| crystal | symmetry | system | functional | mean density of states in a window of roughly ±0.2 eV centred on EF [states/eV per atom] | E(ε) − E(0) [meV/atom] | average in-plane stress (tensile positive) [GPa] |
|---|---|---|---|---|---|---|
| trigonal ordered ZrS0.5Se0.5Te | P3m1, no. 156 | under biaxial strain of -3% in the (0001) plane, other dimensions fixed | DFT-LDA | 0.314 | 18.12 | -3.853 |